First-principles data

According to r²SCAN+rVV10 on rev-vdW-DF2 geometries, an ordered monolayer of the phosphonic acid C4H11O3P (R-PO(OH)2 → RPO3* + H2, R = butyl) on clean Co(0001) (3.81 molecules per nm², 1 per cell) (remark: this kind of calculation missed its lab check; such changes were mostly too negative) has an overlayer-induced change in work function ΔW of -0.82 eV.
According to r²SCAN+rVV10 on rev-vdW-DF2 geometries, an ordered monolayer of the thiol C10H5F17S (R-SH → RS* + H*, R = 1H,1H,2H,2H-perfluorodecyl, H* on a surface anion) on pristine m-ZrO2(-111) (2.25 molecules per nm², 1 per cell) (remark: this kind of calculation missed its lab check; such changes were mostly too negative) has a coating-induced vacuum level shift without band bending of 0.62 eV.
At the BEEF-vdW on rev-vdW-DF2 geometries level, an ordered monolayer of the alkyne C14H26 (Si-H* + R-C≡CH → Si-CH=CHR*, R = dodecyl) on H-terminated Si(100)-(2×1) (one H per dimer atom) (3.38 molecules per nm², 2 per cell) (remark: this kind of calculation missed its lab check; such changes were mostly too negative) shows a coating-induced vacuum level shift without band bending of -0.86 eV.
According to optB88-vdW on rev-vdW-DF2 geometries, an ordered monolayer of the thiol C6H6S (R-SH → RS* + ½ H2, R = phenyl) on clean W(110) (3.54 molecules per nm², 1 per cell) (remark: this kind of calculation missed its lab check; such changes were mostly too negative; noisy by about 0.05 eV) has an overlayer-induced change in work function ΔW of -1.37 eV.
According to r²SCAN+rVV10 on rev-vdW-DF2 geometries, an ordered monolayer of the silanetriol C12H28O3Si (O-H* + R-Si(OH)3 → O-Si(OH)2R* + H2O, R = dodecyl) on hydroxylated α-Al2O3(0001) slab with 15.3 bridging OH per nm² of surface (5.11 molecules per nm², 1 per cell) (remark: this kind of calculation missed its lab check; such changes were mostly too negative; the silanes aren't cross-linked) has a coating-induced vacuum level shift without band bending of 1.07 eV.
According to rev-vdW-DF2, an ordered monolayer of the thiol C10H5F17S (R-SH → RS* + H*, R = 1H,1H,2H,2H-perfluorodecyl, H* on a surface anion) on pristine m-WO3(001) (3.69 molecules per nm², 2 per cell) (remark: this kind of calculation missed its lab check; such changes were mostly too negative; protons moved, so the layer isn't quite the equation's product) has a coating-induced vacuum level shift without band bending of -0.46 eV.
At the BEEF-vdW on rev-vdW-DF2 geometries level, an ordered monolayer of the alcohol C8H18O (R-OH → RO* + ½ H2, R = octyl) on clean Cu(111) (3.64 molecules per nm², 1 per cell) (remark: this kind of calculation missed its lab check; such changes were mostly too negative) shows an overlayer-induced change in work function ΔW of -1.38 eV.
According to BEEF-vdW on rev-vdW-DF2 geometries, an ordered monolayer of the amine C4H11N (R-NH2 → RNH2*, R = butyl) on clean Ru(0001) (4.54 molecules per nm², 2 per cell) (remark: this kind of calculation missed its lab check; such changes were mostly too negative) has an overlayer-induced change in work function ΔW of -2.82 eV.
At the optB88-vdW on rev-vdW-DF2 geometries level, an ordered monolayer of the alkyne C14H26 (R-C≡CH → RCC* + ½ H2, R = dodecyl) on clean Mo(110) (3.58 molecules per nm², 1 per cell) (remark: this kind of calculation missed its lab check; such changes were mostly too negative; noisy by about 0.05 eV) shows an overlayer-induced change in work function ΔW of -0.82 eV.
At the rev-vdW-DF2 level, an ordered monolayer of the thiol C12H26S (R-SH → RS* + H*, R = dodecyl, H* on a surface anion) on pristine anatase TiO2(101) (3.45 molecules per nm², 2 per cell) (remark: this kind of calculation missed its lab check; such changes were mostly too negative; protons moved, so the layer isn't quite the equation's product) shows a coating-induced vacuum level shift without band bending of -1.62 eV.
According to rev-vdW-DF2, an ordered monolayer of the thiol C11H24OS (R-SH → RS* + H*, R = 11-hydroxyundecyl, H* on a surface anion) on pristine m-HfO2(001) (2.53 molecules per nm², 2 per cell) (remark: this kind of calculation missed its lab check; such changes were mostly too negative; includes a rearrangement of the surface) has a coating-induced vacuum level shift without band bending of -1.12 eV.
According to optB88-vdW on rev-vdW-DF2 geometries, an ordered monolayer of the thiol C2H6S (R-SH → RS* + H*, R = ethyl, H* on a surface anion) on pristine Cu2O(111) (3.23 molecules per nm², 1 per cell) (remark: this kind of calculation missed its lab check; such changes were mostly too negative; a non-stoichiometric surface may be more stable; includes a rearrangement of the surface) has a coating-induced vacuum level shift without band bending of -0.81 eV.
According to r²SCAN+rVV10 on rev-vdW-DF2 geometries, an ordered monolayer of the alkyne C14H26 (R-C≡CH → RCC* + ½ H2, R = dodecyl) on pristine TiN(100) (3.2 molecules per nm², 2 per cell) (remark: this kind of calculation missed its lab check; such changes were mostly too negative) has an overlayer-induced change in work function ΔW of 0.87 eV.
At the BEEF-vdW on rev-vdW-DF2 geometries level, an ordered monolayer of the aminosilane C15H35NOSi (O-H* + R-SiMe2(NMe2) → O-SiMe2R* + HNMe2, R = 11-hydroxyundecyl) on α-SiO2(0001) (quartz) bearing 9.7 geminal Si-OH groups per nm² (1.95 molecules per nm², 2 per cell) (remark: this kind of calculation missed its lab check; such changes were mostly too negative) shows a coating-induced vacuum level shift without band bending of -0.68 eV.